The (10-10) surface of CoIn6Bi2 (P-62m) (6.9 Å thick film) was studied in r2SCAN meta-GGA, where its γ_surf equals 0.34 J m-2.
Within DFT (PBEsol), the (010) surface of NiBi3 (Pnma) (6.1 Å thick film) is found to have a γ_surf of 0.57 J m-2.
The (10-11) surface of RhPt3Pd3 (R-3) (11.4 Å film) was studied in r2SCAN meta-GGA, where its γ_surf equals 2.24 J m-2.
The (001) surface of TaSi (P2_13) (5.0 Å thick film) was studied in PET-OMat-S (machine-learned potential), where its γ_surf equals 2.05 J m-2.
The (110) surface of NbV4Fe5 (P4/mmm) (5.9 Å thick film) was studied in DFT (PBEsol), where its γ_surf equals 2.84 J m-2.
Within vdW-DF-cx, the (100) surface of Pd2AsTe (P2_1/c) (8.1 Å thick film) (remark: doubtful: it includes the strain energy of another functional's geometry) is found to have a γ_surf of 0.53 J m-2.
Within r²SCAN+rVV10, the (001) surface of Ni3P (Cmcm) (13.1 Å film) is found to have a γ_surf of 2.46 J m-2.
The (110) surface of Cr3Si4 (I4/mmm) (8.5 Å thick film) was studied in r²SCAN+rVV10, where its γ_surf equals 2.19 J m-2.
The (001) surface of MnSe2O5 (C2/c) (7.6 Å thick film) was studied in r2SCAN meta-GGA, where its γ_surf equals 0.24 J m-2.
The (11-20) surface of La2PTe (R3m) (8.5 Å thick film) was studied in DFT (PBEsol), where its γ_surf equals 1.02 J m-2.
Within DFT (PBEsol), the (11-20) surface of Fe5Ge (P-3m1) (4.0 Å thick film) is found to have a γ_surf of 2.39 J m-2.
Within DFT-LDA, the (10-10) surface of MgSc2SnO6 (P-3m1) (5.8 Å film) (remark: doubtful: it includes the strain energy of another functional's geometry) is found to have a γ_surf of 1.09 J m-2.